DFT results

Within r2SCAN+D3(BJ), CIN (#160) (P = 2 GPa) is found to have a volume per atom of 22.0 Å^3/atom.

BaHfIrAl (F-43m) was studied in OFR2, where its volume per atom equals 19.9 Å^3/atom.

intermetallic Li4In3Ga (#123) was studied in r2SCAN+rVV10 (remark: doubtful: it includes the strain energy of another functional's geometry), where its formation energy from the elements equals -0.31 eV per atom.

Within PET-OMat-S (machine-learned potential), Cs2GeCl5Br (I4mm) is found to have a Voigt–Reuss–Hill shear modulus of 4.59 GPa, a VRH Young's modulus of 11.65 GPa, a C11 of 15.47 GPa, a C12 of 4.66 GPa, a C13 of 5.83 GPa and a C33 of 12.28 GPa.